DFT results

According to PBE+D3, a neutral Al-on-S antisite (Al<sub>S</sub>) (next to 3 Al and 1 Li) in trigonal LiAlS<sub>2</sub> in P3m1 (36-atom supercell, elemental reference states) (remark: doubtful: it includes the strain energy of another functional's geometry) has a defect formation energy of 4.9 eV. At the PBE level, CoCu in P63/mmc shows a lattice constant a of 2.495 Å, a lattice constant c of 8.473 Å, a density of 8.906 g/cm³, a mean distance to the nearest neighbour of 2.495 Å and a shortest distance between two atoms of 2.495 Å. According to PBE, a neutral Nb-on-Zr antisite (Nb<sub>Zr</sub>) (site 2 of 2) in rhombohedral Zr<sub>3</sub>NbC<sub>4</sub> in R-3m (32-atom host supercell) has a density of states within about 0.4 eV of the Fermi level of 0.262 states/eV per atom. According to PBE, the (001) surface of TaGeSi in C2 (13.3 Å film) has a theoretical band gap of 0.0 eV. Experimentally, bulk TaGeSi (phase not stated) has a band gap of 0 eV (metallic, no gap). According to MACE-MPA-0 (machine-learned potential), a (100) slab of monoclinic ZrSe<sub>2</sub> in P2<sub>1</sub>/c (19.2 Å thick film) has a surface energy of 0.3 J/m². According to PBE+D3(BJ), a 2D sheet of monoclinic HfTiS<sub>2</sub>Se<sub>2</sub> in Pm (1-layer-thick film) has a mean distance to the nearest neighbour of 2.497 Å, a height between the outermost atoms of 3.201 Å, a lattice constant a of 3.562 Å and a lattice constant b of 6.164 Å. At the PBE level, a neutral Ge vacancy (V<sub>Ge</sub>) in orthorhombic Si<sub>2</sub>CGe in Pmm2 (32-atom host supercell) shows a density of states within about 0.4 eV of the Fermi level of 0.186 states/eV per atom. According to r²SCAN, a neutral Ge vacancy (V<sub>Ge</sub>) (site 5 of 11) in trigonal Ge<sub>11</sub>Si in P3m1 (48-atom host supercell) (remark: doubtful) has a net spin moment of the cell of 0.222 μB and a largest spin moment on one atom of 0.070 μB. According to MACE-MPA-0 (machine-learned potential), Pd3RuPt2Si3 in Amm2 (remark: doubtful: the cell and its end members may not have kept one structure) has an energy of mixing from PdRuSi and PdPtSi in the P-62m structure of -11.23 meV/atom. At the revPBE level, Br substituting for Se (Br<sub>Se</sub>) in a sheet of Sb<sub>2</sub>SeTe<sub>2</sub> (biaxial strain ε<sub>∥</sub> = +0.75%, Br doping level 25%) (remark: doubtful) shows a work function of 4.4 eV. According to PBEsol, a (100) slab of tetragonal PNbS<sub>4</sub> in I-4 (11.3 Å thick film) (remark: doubtful: the cells may differ in a second way, such as a distortion that only some of them made, so their differences needn't come from the stated change) has a mean distance to the nearest neighbour of 2.117 Å, a distance between the film's outermost nuclei of 14.05 Å and a shortest distance between two atoms of 1.922 Å. At the r²SCAN level, a thin film exposing the (001) face of WMo<sub>2</sub> (approximately 13 Å thick, {110} in cubic notation) shows a theoretical band gap of 0.0 eV. At the PBEsol level, a thin film exposing the (100) face of Zr<sub>3</sub>Si<sub>2</sub> (thickness ~11 Å, As replacing the outermost Si atoms) shows a density of states within about 0.2 eV of the Fermi level of 1.006 states/eV per atom. At the PBE level, monoclinic CoCrSi<sub>2</sub> in P2<sub>1</sub> shows a density of states within about 0.2 eV of the Fermi level of 0.734 states/eV per atom, a spin polarisation near the Fermi level of -16.42 % and a largest spin moment on one atom of 0.443 μB. According to HSE06, In substituting for Sc (In<sub>Sc</sub>) in rhombohedral ScAlO<sub>3</sub> in R32 (1 in every 8 substituted) has a theoretical widest gap near the Fermi level of 6.401 eV and a theoretical gap between filled and empty levels of 6.401 eV. At the PBEsol level, a (110) slab of orthorhombic WMoN<sub>2</sub> in Pmm2 (9.1 Å thick film) shows a theoretical band gap of 0.0 eV. According to SevenNet-0 (machine-learned potential), a (001) slab of tetragonal AgCuSn in I4/mmm (6.4 Å thick film) has a surface energy of 0.3 J/m². At the PBE level, orthorhombic MgGe<sub>2</sub>ZnO<sub>4</sub> in Cmmm (remark: doubtful: the cell and its end members may not have kept one structure) shows an energy of mixing from Mg3ZnO4 and Ge3ZnO4 in the Cmmm structure of 75.54 meV/atom. According to MACE-MPA-0+D3(BJ) (machine-learned potential), a neutral Zn vacancy (site 3 of 5) in CaZn5O6 in P3m1 (36-atom cell, from the pure elements) has a defect formation energy of 4.8 eV. At the RPBE level, rhombohedral SnGe in R-3m shows a theoretical band gap of 0.0 eV. At the PBE+D3(BJ) level, Janus PtSSe shows a lattice constant a of 3.678 Å, a lattice constant c of 4.704 Å, a density of 9.226 g/cm³, a mean distance to the nearest neighbour of 2.450 Å and a mean spacing of the layers of 4.704 Å. According to r²SCAN, cubic Laves phase ScAl<sub>2</sub> (remark: doubtful) has a density of states within about 0.4 eV of the Fermi level of 0.500 states/eV per atom. According to r²SCAN, trigonal TaW<sub>2</sub>Mo<sub>2</sub>C<sub>5</sub> in P3m1 has a density of states within about 0.4 eV of the Fermi level of 0.284 states/eV per atom. At the PET-OMat-S (machine-learned potential) level, Cl substituting for S (Cl<sub>S</sub>) (site 2 of 3) in orthorhombic Sn<sub>2</sub>S<sub>3</sub>Se in Imm2 (1 in every 12 substituted) shows a substitution energy of -0.8 eV. At the r2SCAN+D3(BJ) level, monoclinic B<sub>2</sub>NP in Cm shows a volume of 10 Å³ per atom. According to PET-OMAD-S (machine-learned potential), Zn substituting for Al (Zn<sub>Al</sub>) (site 2 of 4) in orthorhombic InAl<sub>4</sub>As<sub>4</sub>Sb in Imm2 (1 in every 12 substituted) has a substitution energy of 0.6 eV. At the r²SCAN level, the (010) surface of HfPtSi in Pnma (5.9 Å film) shows a work function of 4.6 eV. According to PET-OMat-S (machine-learned potential), monoclinic Hf<sub>3</sub>NiSi<sub>4</sub> in Pm has a bulk modulus of 114 GPa. At the PBE level, trigonal Sn<sub>2</sub>Si<sub>3</sub>GeC<sub>4</sub> in P3m1 shows an energy of formation of 0.3 eV per atom. According to LAK, a neutral H interstitial defect (H<sub>i</sub>) in normal spinel MgIn<sub>2</sub>O<sub>4</sub> (28-atom host supercell) (remark: doubtful) has a net spin moment of the cell of 0.222 μB and a largest spin moment on one atom of 0.028 μB. According to HSEsol, orthorhombic WV<sub>3</sub>O<sub>8</sub> in Pmm2 has a largest spin moment on one atom of 1.626 μB. At the PBEsol level, Mo2GeSi3 in Amm2 shows a volume of 14 Å³ per atom.